ZrReS4 in C2/m by DFT (LDA) (remark: doubtful: it includes the strain energy of another functional's geometry) → heat of formation -1.2 eV per atom
Cu3In (100) surface in I4/mmm, 5.7 Å film by DFT (r2SCAN) (remark: doubtful) → average DOS within approximately ±0.2 eV of the Fermi level 0.408 states/eV per atom
Zr3Ti3NiSb2 in P31m, neutral Ni_Sb, 27-atom cell by DFT (r2SCAN) → average DOS within approximately ±0.4 eV of the Fermi level 1.000 states/eV per atom
Pd2Ag5 (001) surface in C2/c, 7.3 Å film by r²SCAN+SOC (remark: doubtful: it includes the strain energy of another functional's geometry) → surface energy 1.3 J/m^2